First-principles data

r²SCAN+rVV10 run on single Re atom adsorbed on monolayer 1T-SnS2 (remark: a lower site may have been missed; the adatom is metastable, as it's lower once it enters or rearranges the surface; may depend on the cell and k-mesh) finished: d_min(adatom–S) at the lowest-energy adsorption site = 2.20 Å, vertical adatom height in the most favourable adsorption site, referenced to the clean surface's outermost atom = 0.16 Å, Bader charge q in the most favorable site = 0.76 e, adatom local spin magnetic moment, magnitude, by Hirshfeld analysis at the energetically most favourable site = 0.26 μ_B